We ran r2SCAN meta-GGA on monoclinic CoSe5 in P2/m, monoclinic and found that its stiffness coefficient c46 is 1.6 GPa.
We ran r2SCAN meta-GGA on monoclinic InTl2Na3O6 in C2/m, monoclinic and found that its volume is 13.1 A^3/atom.
When Sc3Zr in P63/mmc is calculated with r2SCAN meta-GGA, the shortest Sc–Zr bond length is 3.21 Å.
We ran r2SCAN+SOC on Bi2SiO5 in Cmc21 and found that its VB spin splitting is 1 meV, its valence-band spin-splitting strength α_v is 0.06 eV Å, its spin splitting of the conduction band is 72 meV and its linear spin-splitting coefficient of the conduction band is 0.32 eV Å.